First-principles data

When the reaction Al(C2H5)(EtCp)* → Al(C2H5)* + (EtCp)* on Al-terminated NiAl(100) is calculated with optB88-vdW//rev-vdW-DF2 (remark: the same calculation in rev-vdW-DF2 missed its lab check; an adsorbate's ring lies on the surface, and has nearly left its metal; no saddle, as the path falls straight to the products), the energy barrier of the proposed pathway from the adsorbed reactant is 0.16 eV.